First-principles data

DD-r2SCAN run on monoclinic hafnium(IV) oxide (P21/c, no. 14), lanthanum atom occupying a hafnium lattice site complexed with a carbon atom occupying an oxygen lattice site, O site surrounded by 4 Hf atoms averaging 2.20 Å away, m_tot(q = 0) = 1 μB, m_tot(q = -1) = 0 μB (remark: such values missed their lab check) finished: vertical emission energy for radiative capture of an electron by the defect in charge state 0 = 1.68 eV, vertical optical ionization energy, electron to the conduction band, initial charge state -1 = 4.02 eV
DD-r2SCAN run on rutile (titanium(IV) oxide), rhenium atom occupying a titanium lattice site, total magnetic moment 0 μB for q = +3 and 1 μB for q = +2 (remark: depends on the cell's size; the host also self-traps holes; such values missed their lab check) finished: vertical emission energy for radiative hole capture at charge state +2 = 0.90 eV, vertical valence-band-to-defect transition energy, initial charge +3 = 2.85 eV
HSE06 run on disilicon dinitride oxide (Cmc21, no. 36), iron atom occupying a silicon lattice site, total magnetic moment 3 μB for q = +1 and 4 μB for q = 0 (remark: the spin is unsure; such energies were too low in their lab check) finished: vertical emission energy for radiative capture of an electron by the defect in charge state +1 = 5.69 eV, vertical valence-band-to-defect transition energy, initial charge +1 = 0.91 eV
HISS run on 4H-carborundum, silicon monovacancy complexed with carbon on the silicon site, at the h site of Si and the k site of Si, spin moment 2 μB in charge state -2 and 1 μB in charge state -3 (remark: the spin is unsure; such values missed their lab check) finished: vertical emission energy for radiative capture of an electron by the defect in charge state -2 = 0.11 eV, vertical optical ionization energy, electron to the conduction band, initial charge state -3 = 0.98 eV, vertical emission energy for radiative hole capture at charge state -3 = 2.70 eV, vertical valence-band-to-defect transition energy, initial charge -2 = 3.57 eV
DD-r2SCAN run on beta-Si3N4 (P63/m), C on Si's site next to Ti on Si's site, net spin 1 μB at charge -1 and 0 μB at charge -2, in a metastable form at charge -1 (remark: the spin is unsure; a lower electronic state was found; such values missed their lab check) finished: vertical emission energy for radiative capture of an electron by the defect in charge state -1 = 1.61 eV, vertical optical ionization energy, electron to the conduction band, initial charge state -2 = 4.44 eV, vertical emission energy for radiative hole capture at charge state -2 = 2.52 eV, vertical valence-band-to-defect transition energy, initial charge -1 = 5.34 eV
r²SCAN run on alpha-quartz silicon(IV) oxide, oxygen monovacancy complexed with a germanium atom occupying a silicon lattice site, spin magnetic moments of 1 and 0 μB in charge states +1 and 0, respectively, metastable in charge state 0 (remark: one charge is never the lowest (negative U); such energies were too low in their lab check) finished: vertical emission energy for radiative capture of an electron by the defect in charge state +1 = 2.55 eV, vertical optical ionization energy, electron to the conduction band, initial charge state 0 = 5.41 eV, vertical emission energy for radiative hole capture at charge state 0 = 1.20 eV, vertical valence-band-to-defect transition energy, initial charge +1 = 4.06 eV